Calculated properties

Within HSE06+D3, an isolated sheet of ordered MoS0.5Se0.5Te (space group C2/m) (2 monolayers) is found to have a cleavage energy Ecl of 0.38 J/m². An isolated sheet of GeSbTe (space group Pnna) (1-layer slab) was studied in rev-vdW-DF2, where its cleavage energy Ecl equals 0.35 J/m². Within r²SCAN+D3(BJ), a sheet of TiMoSe4 (space group Cm) (4 layers) is found to have a cleavage energy Ecl of 0.49 J/m². Within PET-OMat-S+D3(BJ) (machine-learned potential), an isolated sheet of ordered SnS0.25Se1.75 (space group Cm) (1-layer slab) is found to have a cleavage energy Ecl of 0.35 J/m². An isolated sheet of silver technetium bromide (Ag2TcBr6) (space group R-3) (2 monolayers) was studied in optB88-vdW, where its cleavage energy Ecl equals 0.40 J/m². A sheet of At (space group Cmce) (3 layers) was studied in PET-MAD-S 1.6+D3(BJ) (machine-learned potential), where its cleavage energy Ecl equals 0.27 J/m². Within PET-OMat-S+D3(BJ) (machine-learned potential), an isolated sheet of zirconium tin selenide (Zr2Sn3Se10) (space group C2/m) (1-layer slab) is found to have a cleavage energy Ecl of 0.38 J/m². Within r²SCAN+D3(BJ)-ATM, an isolated sheet of YZnPS (space group R-3m) (2 monolayers) is found to have a cleavage energy Ecl of 0.24 J/m².